Calculated properties

1. pyrite-type magnesium ditelluride: HSE06 with spin–orbit coupling undoped Seebeck coefficient at 900 K 435 μV K⁻¹
2. monoclinic AgTeO3 in P21/m, No. 11: r2SCAN with spin–orbit coupling intrinsic thermopower along the most conductive direction at 900 K -627 μV K⁻¹, Seebeck coeff. (intrinsic, 2nd most conductive direction, 900 K) -711 μV K⁻¹, thermoelectric power of the undoped crystal along its least conducting principal axis at 900 K -954 μV K⁻¹